Computed values

Formula & System & Functional & Remark & Result \\
\hline
Ga$_{2}$O$_{3}$ in the amorphous state & O atom (bonded to 3 Ga at 1.80 to 2.13 Å), defect-free, quenched sample 8 & LAK on r2SCAN geometries & such values missed their lab check; a learned potential made the glass; the sign means little, as η is near 1 & ¹⁷O quadrupolar coupling constant C_Q 4.78 MHz \\
amorphous GaZnO_x (Ga/Zn = 2/1) & O atom (bonded to 3 Ga; 3.99 Å from the defect) at an O vacancy (charge 0; the missing O was bonded to 3 Ga; nearest metals Ga at 1.3 Å, Ga at 1.8 Å, Ga at 2.9 Å, Zn at 3.4 Å and Ga at 3.5 Å) & LAK on r2SCAN geometries & such values missed their lab check; a learned potential made the glass; includes a lasting rearrangement of the glass & ¹⁷O quadrupolar coupling constant C_Q 5.63 MHz \\
amorphous InZnO_x (In/Zn = 1/2) & O atom (bonded to 2 In and 2 Zn; 2.88 Å from the defect) at an O vacancy with one H 3.9 Å away (charge -1; as H on metal; the missing O was bonded to 1 In and 3 Zn; the metals nearest to the vacant site are In at 1.7 Å, Zn at 1.8 Å, In at 2.4 Å, In at 2.5 Å and Zn at 3.2 Å) & LAK on r2SCAN geometries & such values missed their lab check; a learned potential made the glass; it may ionize in a larger cell; metals trap two of the electrons, and in HSE06 such forms are almost never as stable as charge +1; includes a lasting rearrangement of the glass; the sign means little, as η is near 1 & ¹⁷O quadrupolar coupling constant C_Q -1.38 MHz \\
non-crystalline In–Ga–Zn oxide with [In]:[Ga]:[Zn] = 5:1:6 & O atom (bonded to 3 In and 1 Ga; 3.34 Å from the defect) at an O vacancy with one H 2.6 Å away (charge -1; as H on metal; the missing O was bonded to 2 In and 2 Zn; the metals nearest to the vacant site are In at 1.6 Å, In at 1.9 Å, Zn at 2.6 Å, Zn at 2.7 Å and Zn at 2.9 Å) & LAK on r2SCAN geometries & such values missed their lab check; a learned potential made the glass; it may ionize in a larger cell; metals trap two of the electrons, and in HSE06 such forms are almost never as stable as charge +1; the sign means little, as η is near 1 & ¹⁷O quadrupolar coupling constant C_Q 2.79 MHz \\
amorphous InGaO_x (In/Ga = 1/5) & O atom (bonded to 1 In and 2 Ga; 1.62 Å from the defect) at interstitial H (charge -1; as a hydroxyl; nearest metals Ga at 2.2 Å, Ga at 2.4 Å, In at 2.7 Å, In at 3.0 Å and Ga at 3.2 Å) & LAK on r2SCAN geometries & such values missed their lab check; a learned potential made the glass; metals trap two of the electrons, and in HSE06 such forms are almost never as stable as charge +1; includes a lasting rearrangement of the glass & ¹⁷O quadrupolar coupling constant C_Q 3.47 MHz \\
amorphous In-Ga-Zn oxide (In:Ga:Zn = 1:4:1) & O atom (bonded to 3 Ga; 1.60 Å from the defect) at interstitial H (charge +1; as a hydroxyl; nearest metals Ga at 2.3 Å, Ga at 2.4 Å, Ga at 2.7 Å, Ga at 3.0 Å and Ga at 3.0 Å) & LAK on r2SCAN geometries & such values missed their lab check; a learned potential made the glass & ¹⁷O quadrupolar coupling constant C_Q 3.23 MHz \\
amorphous In-Ga-Zn oxide (In:Ga:Zn = 2:1:3) & O atom (bonded to 1 Ga and 2 Zn; to 1 In, 1 Ga and 2 Zn without the defect; 3.04 Å from the defect) at two interstitial H from a split H2 (charge 0; as one H on metal and a hydroxyl; the metals nearest to either H are Zn at 1.7 Å, Zn at 1.8 Å, Zn at 2.2 Å, In at 2.6 Å and In at 2.8 Å) & LAK on r2SCAN geometries & such values missed their lab check; a learned potential made the glass & ¹⁷O quadrupolar coupling constant C_Q 1.89 MHz \\
amorphous InZnO_x (In/Zn = 5/1) & O atom (bonded to 4 In; 3.72 Å from the defect) at an O vacancy (charge 0; the missing O was bonded to 3 In and 1 Zn; nearest metals In at 2.0 Å, In at 2.2 Å, In at 2.5 Å, Zn at 3.3 Å and In at 3.5 Å) & r2SCAN & such values missed their lab check; a learned potential made the glass; it may ionize in a larger cell & ¹⁷O quadrupolar coupling constant C_Q -2.30 MHz; quadrupolar asymmetry 0.60 \\
non-crystalline In–Ga–Zn oxide with [In]:[Ga]:[Zn] = 1:2:1 & O atom (bonded to 1 In, 1 Ga and 1 Zn; 3.59 Å from the defect) at an O vacancy (charge +2; the missing O was bonded to 1 In, 1 Ga and 1 Zn; nearest metals In at 2.1 Å, Zn at 2.3 Å, Ga at 2.6 Å, Ga at 3.7 Å and Ga at 3.9 Å) & HSE06 on r2SCAN geometries & such values missed their lab check; a learned potential made the glass & ¹⁷O quadrupolar coupling constant C_Q 6.02 MHz \\
non-crystalline In–Ga–Zn oxide with [In]:[Ga]:[Zn] = 2:1:1 & O atom (bonded to 1 In, 2 Ga and 1 Zn; 2.12 Å from the defect) at interstitial H (charge +1; as a hydroxyl; nearest metals In at 2.5 Å, In at 2.5 Å, Ga at 2.5 Å, Ga at 2.5 Å and In at 2.9 Å) & HSE06 on r2SCAN geometries & such values missed their lab check; a learned potential made the glass & ¹⁷O quadrupolar coupling constant C_Q 2.72 MHz \\
amorphous Ga-Zn oxide (Ga:Zn = 5:1) & O atom (bonded to 3 Ga; 3.02 Å from the defect) at an O vacancy with one H 2.9 Å away (charge -1; as H on metal; the missing O was bonded to 3 Ga; the metals nearest to the vacant site are Ga at 1.6 Å, Ga at 1.6 Å, Ga at 2.1 Å, Ga at 3.4 Å and Ga at 3.4 Å) & r2SCAN & such values missed their lab check; a learned potential made the glass; metals trap two of the electrons & ¹⁷O quadrupolar coupling constant C_Q 4.78 MHz; quadrupolar asymmetry 0.25 \\
non-crystalline In–Ga–Zn oxide with [In]:[Ga]:[Zn] = 4:1:1 & O atom (bonded to 2 In and 1 Zn at 1.94 to 2.13 Å), defect-free, quenched sample 5 & LAK on r2SCAN geometries & such values missed their lab check; a learned potential made the glass; the sign means little, as η is near 1 & ¹⁷O quadrupolar coupling constant C_Q 4.42 MHz \\
a-InGaZnO$_{4}$ (cooling rate 3 K/ps) & O atom (bonded to 3 In and 1 Ga; 3.08 Å from the defect) at an O vacancy with one H 2.2 Å away (charge -1; as H on metal; the missing O was bonded to 1 In, 1 Ga and 2 Zn; the metals nearest to the vacant site are Ga at 1.7 Å, Zn at 1.8 Å, Zn at 2.3 Å, In at 2.4 Å and Zn at 2.9 Å) & HSE06 on r2SCAN geometries & such values missed their lab check; a learned potential made the glass; metals trap two of the electrons, and in HSE06 such forms are almost never as stable as charge +1 & ¹⁷O quadrupolar coupling constant C_Q -1.68 MHz \\
amorphous InZnO_x (In/Zn = 2/1) & O atom (bonded to 2 In and 2 Zn at 1.97 to 2.18 Å), defect-free, quenched sample 8 & LAK on r2SCAN geometries & such values missed their lab check; a learned potential made the glass & ¹⁷O quadrupolar coupling constant C_Q 1.50 MHz \\
amorphous InGaO_x (In/Ga = 2/1) & O atom (bonded to 1 In and 2 Ga; 4.00 Å from the defect) at interstitial H (charge -1; as a hydroxyl; nearest metals Ga at 2.4 Å, In at 2.5 Å, In at 2.7 Å, In at 2.9 Å and In at 3.0 Å) & LAK on r2SCAN geometries & such values missed their lab check; a learned potential made the glass; the structure isn't a minimum in HSE06; it may ionize in a larger cell; metals trap two of the electrons, and in HSE06 such forms are almost never as stable as charge +1 & ¹⁷O quadrupolar coupling constant C_Q 3.51 MHz \\
amorphous GaZnO_x (Ga/Zn = 1/2) & O atom (bonded to 1 Ga and 3 Zn; 2.88 Å from the defect) at an O vacancy (charge +2; the missing O was bonded to 1 Ga and 3 Zn; nearest metals Zn at 2.5 Å, Zn at 2.7 Å, Zn at 2.8 Å, Zn at 2.9 Å and Ga at 3.0 Å) & r2SCAN & such values missed their lab check; a learned potential made the glass; includes a lasting rearrangement of the glass & ¹⁷O quadrupolar coupling constant C_Q 3.49 MHz; quadrupolar asymmetry 0.74 \\
non-crystalline In–Ga–Zn oxide with [In]:[Ga]:[Zn] = 1:1:2 & O atom (bonded to 2 Ga and 2 Zn; to 2 Ga and 1 Zn without the defect; 3.34 Å from the defect) at an O vacancy (charge 0; the missing O was bonded to 1 Ga and 2 Zn; nearest metals Zn at 1.6 Å, Ga at 1.6 Å, Zn at 2.1 Å, Zn at 3.3 Å and Ga at 3.3 Å) & r2SCAN & such values missed their lab check; a learned potential made the glass; includes a lasting rearrangement of the glass & ¹⁷O quadrupolar coupling constant C_Q 4.12 MHz; quadrupolar asymmetry 0.23 \\
amorphous In-Ga-Zn oxide (In:Ga:Zn = 1:3:6) & O atom (bonded to 1 Ga and 3 Zn; 3.70 Å from the defect) at interstitial H (charge +1; as a hydroxyl; nearest metals Zn at 2.4 Å, Zn at 2.4 Å, Zn at 2.5 Å, In at 2.8 Å and Ga at 2.8 Å) & HSE06 on r2SCAN geometries & such values missed their lab check; a learned potential made the glass; includes a lasting rearrangement of the glass & ¹⁷O quadrupolar coupling constant C_Q 2.69 MHz \\
non-crystalline In–Ga–Zn oxide with [In]:[Ga]:[Zn] = 1:3:2 & O atom (bonded to 3 Ga; 2.09 Å from the defect) at an O vacancy with one H 3.9 Å away (charge -1; as H on metal; the missing O was bonded to 1 Ga and 3 Zn; the metals nearest to the vacant site are Ga at 1.6 Å, Zn at 1.6 Å, Ga at 2.0 Å, Ga at 3.2 Å and Ga at 3.3 Å) & LAK on r2SCAN geometries & such values missed their lab check; a learned potential made the glass; it may ionize in a larger cell; metals trap two of the electrons, and in HSE06 such forms are almost never as stable as charge +1 & ¹⁷O quadrupolar coupling constant C_Q 4.78 MHz \\
amorphous InZnO_x (In/Zn = 1/5) & O atom (bonded to 4 Zn at 1.92 to 1.97 Å), defect-free, quenched sample 4 & LAK on r2SCAN geometries & such values missed their lab check; a learned potential made the glass & ¹⁷O quadrupolar coupling constant C_Q 1.50 MHz \\
non-crystalline In–Ga–Zn oxide with [In]:[Ga]:[Zn] = 3:1:1 & O atom (of a hydroxyl; neighbours Zn at 2.01 Å (which has 4 O), In at 2.12 Å (4 O), Zn at 2.18 Å (5 O); H at 1.013 Å; 1.01 Å from the defect) at interstitial H (charge -1; as a hydroxyl; nearest metals In at 2.3 Å, Zn at 2.3 Å, Zn at 2.6 Å, In at 2.7 Å and In at 2.8 Å) & HSE06 on r2SCAN geometries & such values missed their lab check; a learned potential made the glass; it may ionize in a larger cell; metals trap two of the electrons, and in HSE06 such forms are almost never as stable as charge +1; the sign means little, as η is near 1 & ¹⁷O quadrupolar coupling constant C_Q 3.09 MHz; quadrupolar asymmetry 0.99 \\
amorphous InZnO_x (In/Zn = 1/3) & O atom (bonded to 4 Zn; 4.00 Å from the defect) at interstitial H (charge +1; as a hydroxyl; nearest metals Zn at 2.3 Å, Zn at 2.4 Å, In at 2.7 Å, Zn at 2.9 Å and Zn at 3.2 Å) & r2SCAN & such values missed their lab check; a learned potential made the glass; includes a lasting rearrangement of the glass & ¹⁷O quadrupolar coupling constant C_Q -1.76 MHz; quadrupolar asymmetry 0.82 \\
amorphous InZnO_x (In/Zn = 1/1) & O atom (bonded to 4 In; 3.51 Å from the defect) at interstitial H (charge +1; as a hydroxyl; nearest metals In at 2.6 Å, In at 2.7 Å, In at 2.8 Å, Zn at 3.0 Å and In at 3.1 Å) & LAK on r2SCAN geometries & such values missed their lab check; a learned potential made the glass & ¹⁷O quadrupolar coupling constant C_Q -1.32 MHz \\
non-crystalline In–Ga–Zn oxide with [In]:[Ga]:[Zn] = 3:2:1 & O atom (bonded to 2 In and 1 Ga; to 2 In and 2 Ga without the defect; 2.58 Å from the defect) at interstitial H (charge -1; as H on metal; nearest metals Ga at 1.7 Å, In at 2.1 Å, In at 2.1 Å, In at 2.9 Å and Ga at 3.2 Å) & HSE06 on r2SCAN geometries & such values missed their lab check; a learned potential made the glass; usually not the lowest form at this charge & ¹⁷O quadrupolar coupling constant C_Q 2.75 MHz \\
amorphous InGaO_x (In/Ga = 3/1) & O atom (bonded to 2 In and 1 Ga; 2.59 Å from the defect) at interstitial H (charge -1; as a hydroxyl; nearest metals In at 2.5 Å, Ga at 2.7 Å, In at 2.8 Å, In at 2.8 Å and In at 3.1 Å) & LAK on r2SCAN geometries & such values missed their lab check; a learned potential made the glass; metals trap two of the electrons, and in HSE06 such forms are almost never as stable as charge +1 & ¹⁷O quadrupolar coupling constant C_Q 4.56 MHz \\
non-crystalline In–Ga–Zn oxide with [In]:[Ga]:[Zn] = 2:3:1 & O atom (bonded to 3 Ga; 3.32 Å from the defect) at an O vacancy holding one H (charge -1; as H on metal; the missing O was bonded to 1 In, 2 Ga and 1 Zn; nearest metals Zn at 1.6 Å, Ga at 2.0 Å, Ga at 2.1 Å, In at 2.5 Å and Ga at 2.9 Å) & r2SCAN & such values missed their lab check; a learned potential made the glass; it may ionize in a larger cell; metals trap two of the electrons, and in HSE06 such forms are almost never as stable as charge +1 & ¹⁷O quadrupolar coupling constant C_Q 5.29 MHz; quadrupolar asymmetry 0.47 \\
amorphous Ga-Zn oxide (Ga:Zn = 1:1) & O atom (bonded to 2 Ga and 1 Zn; 2.85 Å from the defect) at interstitial H (charge -1; as a hydroxyl; nearest metals Zn at 2.3 Å, Zn at 2.5 Å, Zn at 2.6 Å, Zn at 2.6 Å and Ga at 2.8 Å) & r2SCAN & such values missed their lab check; a learned potential made the glass; metals trap two of the electrons & ¹⁷O quadrupolar coupling constant C_Q 5.87 MHz; quadrupolar asymmetry 0.27 \\
amorphous In-Ga oxide (In:Ga = 1:2) & O atom (bonded to 2 In and 2 Ga; 4.00 Å from the defect) at interstitial H (charge -1; as H on metal; nearest metals In at 1.8 Å, Ga at 2.3 Å, Ga at 2.5 Å, In at 3.0 Å and In at 3.1 Å) & LAK on r2SCAN geometries & such values missed their lab check; a learned potential made the glass; usually not the lowest form at this charge & ¹⁷O quadrupolar coupling constant C_Q -2.88 MHz \\
non-crystalline In–Ga–Zn oxide with [In]:[Ga]:[Zn] = 2:1:2 & O atom (bonded to 2 Ga and 1 Zn; 2.36 Å from the defect) at an O vacancy (charge +2; the missing O was bonded to 2 In and 1 Ga; nearest metals Ga at 2.0 Å, In at 2.4 Å, In at 2.4 Å, Zn at 3.1 Å and Ga at 3.3 Å) & r2SCAN & such values missed their lab check; a learned potential made the glass & ¹⁷O quadrupolar coupling constant C_Q 5.18 MHz; quadrupolar asymmetry 0.84 \\
amorphous In-Ga-Zn oxide (In:Ga:Zn = 10:1:1) & O atom (bonded to 4 In; 3.93 Å from the defect) at an O vacancy with one H 3.1 Å away (charge -1; as H on metal; the missing O was bonded to 4 In; the metals nearest to the vacant site are In at 1.7 Å, In at 1.9 Å, In at 2.2 Å, In at 3.1 Å and In at 3.7 Å) & LAK on r2SCAN geometries & such values missed their lab check; a learned potential made the glass; it may ionize in a larger cell; metals trap two of the electrons, and in HSE06 such forms are almost never as stable as charge +1 & ¹⁷O quadrupolar coupling constant C_Q 1.62 MHz \\